Ag6Si2O7 in #12; r²SCAN shifted to the HSE06 gap; calculated onset above band gap 0.52 eV; onset of direct absorption at 10 per μm 3.29 eV; direct absorption at 589 nm 1.5 per μm; efficiency of an ideal solar cell 0.5 μm thick by direct absorption 16.3 %
Pt2HfSi in Cmcm; DFT (r2SCAN); elastic constant (C44) 75.6 GPa; elastic constant (C55) 101 GPa; elastic constant (C66) 69.4 GPa
CeCm3(PO4)4 in #8; r²SCAN+U; other spins edge below the valence band top 2.32 eV; other spins edge above the conduction band bottom 0.51 eV
AgRh2Ba5 in #140; DFT (r2SCAN); mean Bader charge (Ba) 0.93 e; mean Bader charge (Rh) -1.63 e; mean Bader charge (Ag) -1.39 e
CeSe4Br6 in #2; r²SCAN+rVV10; mean Bader basin volume (Ce) 18.8 Å³; mean Bader basin volume (Se) 26.4 Å³; mean Bader basin volume (Br) 37.7 Å³
monoclinic Ni3Ta; DFT (r2SCAN); states at the Fermi level per eV per atom of its element (Ta 5d) 0.48; states at the Fermi level per eV per atom of its element (Ni 3d) 0.31
ZnRh4Ca2Ge3 in #115; DFT (r2SCAN); elastic constant (C11) 177 GPa; elastic constant (C12) 85.8 GPa; elastic constant (C13) 111 GPa; elastic constant (C33) 174 GPa; elastic constant (C44) 38.0 GPa; elastic constant (C66) 51.0 GPa
BaF4 in R-3m; hybrid DFT (HSE06); calculated least direct gap 3.13 eV; calculated band gap with spin-orbit coupling 3.12 eV
CsHIF in #8; r²SCAN+rVV10; quadrupole coupling size (H) 0.219 MHz; highest NQR line (H) 0.166 MHz; field gradient Vzz (I) 12.9 ×10²¹ V/m²; field gradient's asymmetry (I) 0.16; quadrupole coupling size (I) 215 MHz; highest NQR line (I) 64.1 MHz
Ta3Te4Se2 in #12; r²SCAN+rVV10; resistivity times mean free path along worst axis 109 ×10⁻¹⁶ Ω m²
GdLiS2 in #166; DFT (r2SCAN); net magnetic moment 0.00 μB/atom
C10H13NO5 in #2; r²SCAN with spin–orbit coupling; valence spin splitting 0.00 meV; valence spin splitting coefficient α 0.00 eV Å; conduction spin splitting 0.00 meV; conduction spin splitting coefficient α 0.00 eV Å
In3CuCa3Si2 in #189; DFT (r2SCAN); states at the Fermi level 0.19 per eV per atom
UPtRbSe3 in #63; r²SCAN+rVV10; mean Bader basin volume (Rb) 26.6 Å³; mean Bader basin volume (Pt) 22.7 Å³; mean Bader basin volume (U) 19.5 Å³; mean Bader basin volume (Se) 30.4 Å³
NiCo3La2As4 in #115; DFT (r2SCAN); log moment slope with log volume 1.40; hydrostatic bulk modulus 126 GPa
NiAuSn2 in Pmmn, 119Sn Mössbauer spectrum; DFT (r2SCAN); mean isomer shift against CaSnO3 or SnO2 2.02 mm/s